| crystal | space group | method | remark | result |
|---|---|---|---|---|
| C18H15NO2 | P21 | r2SCAN+D3(BJ) | doubtful: the cell isn't fully relaxed | calculated electronic band gap 3.3 eV |
| HgGa2O2Se2 | P1 | DFT (r2SCAN) | doubtful | hole conductivity effective mass (directional harmonic mean) 1.189 m₀ |